- α-cristobalite SiO₂(101) surface with 4.9 single silanol groups per nm², C atom (bonded to 2 H, O and C; one of 4 alike) of intact adsorbed Ti(OEt)4, coverage = 0.61/nm2: PBEsol ΔSCF on r2SCAN+rVV10 geometries (remark: its lab check passed, but had no case like this) core-level C 1s binding energy (from the vacuum level of the adsorbate-free surface, calibrated to one measured line) 291.39 eV